Computed values

an O vacancy near the interface of nitrided SiO2 on 4H-SiC(11-20) (0.6 Å into the amorphous SiO2 from interface 1, at a site bonded to 2 Si) was studied in HSE06 (remark: one site in one model), where its net spin magnetic moment in charge state +2 equals 0.00 Bohr magnetons and its minimum silicon–silicon separation across the vacancy in the +2 charge state equals 3.81 Å.